Calculated properties

Task: estimate the hybrid DFT (HSE06) result for In3Al2P2Bi3 in R3m (on the lattice of In3Al2P2Sb3).
Answer: density of states within about 0.2 eV of the Fermi energy 0.039 states/eV per atom

Task: estimate the hybrid DFT (HSE06) result for CsInBr2 in R-3m (+2.25% biaxial strain in the (0001) plane, other dimensions held).
Answer: calculated direct gap E_g,dir 3.797 eV, total energy per atom referenced to zero strain 3.825 meV atom⁻¹ and average in-plane stress (tensile positive) 0.600 GPa

Q: What does DFT (r2SCAN) give for TaW2Ti2 in I4/mmm (on the lattice of TaW2Mo2)?
A: The average nearest-neighbour interatomic distance is 2.702 angstrom and the average distance from the Ti site to its 8 nearest neighbors is 2.783 angstrom.

Q: What does PBEsol+SOC give for Ba2VO4 in I4/mmm (+1% biaxial strain in the (100) plane)?
A: The magnetization M is 0.1 Bohr magnetons per atom.

Q: What does SOGGA give for Hf3TaAl2C2 in P3m1?
A: The enthalpy of formation is -0.7 eV/atom.

Task: estimate the DFT (r2SCAN) result for Ag2CuAl in Imm2 (on the lattice of Ag2CuIn).
Answer: average nearest-neighbour interatomic distance 2.818 angstrom and average distance from the Al site to its 12 nearest neighbors 2.881 angstrom

Task: estimate the WC result for Li6SbAs in P4/mmm (1 + 1 superlattice).
Answer: atomic volume 16 Å^3/atom

Task: estimate the BEEF-vdW result for Zr2Al in I4/mmm.
Answer: density of states within about 0.2 eV of the Fermi energy 0.862 states/eV per atom, ⟨v_F⟩ 3.591 10⁵ m/s, direction-averaged Drude plasma frequency 4.458 eV, basal-plane Drude plasma energy ħω_p 4.801 eV, Drude plasma frequency for light polarized along c 3.680 eV and direction-averaged ρλ 11.15 10⁻¹⁶ Ω m²